First-principles data

InAlO3 in Cm by GGA-PBEsol => heat of formation -2.24 eV atom⁻¹
ScInO3 in R3c by GGA-PBEsol => average volume per atom 12.1 Å3/atom
Mg2Zn3S4Se in Cm, neutral Se-on-S antisite (site 2 of 4), 30-atom cell by GGA-PBEsol => average outward movement of the atoms coordinating the defect site 0.092 Å, maximum host-atom displacement 0.122 Å
SiGe in Pmm2, orthorhombic, substitutional bismuth on the germanium site (next to 4 Si), 1 in 16 by rev-vdW-DF2 => calculated largest energy gap near the Fermi level 0.311 eV, calculated HOMO-LUMO gap 0.000 eV; vs expt.: Si0.5Ge0.5 (alloy, amorphous): optical gap = 1.43 eV (film, hydrogenated a-Si,Ge:H, about 50 at.% Ge, magnetron sputtered, Tauc plot)
RhPtO4 in Cmmm, orthorhombic by PET-OMat-S (machine-learned potential) => average volume per atom 11.0 Å3/atom
(100) HgSO4 surface in Pmn21, orthorhombic, 13.1 Å film by HSEsol => calculated lowest direct band-gap energy E_dir 3.636 eV
LaPd2Ge2 in I4/mmm, (100) surface, 6.5 Å film by GGA-PBEsol => E_vac − E_F 3.97 eV
HfZrO4 in P-4m2, tetragonal, neutral hafnium vacancy defect, 24-atom cell by GGA-PBEsol => net μ_spin per cell 4 μB
(11-20) ScHgGaO4 surface in R3m, rhombohedral, 6.7 Å film by GGA-PBEsol => calculated VBM–CBM gap 1.67 eV
KF in Fm-3m, (001) surface, 8.1 Å film by r²SCAN => CBM depth below vacuum 0.42 eV
rock-salt NiO by DFT-LDA (remark: not the ground state) => density of electronic states g(E) within roughly 0.4 eV on either side of the Fermi level 0.915 states/eV per atom
wurtzite InAs in P63mc, hexagonal by GGA-PBEsol => heat of formation -0.19 eV atom⁻¹; vs expt.: InAs (F-43m): formation enthalpy = -58.6 kJ/mol (298 K)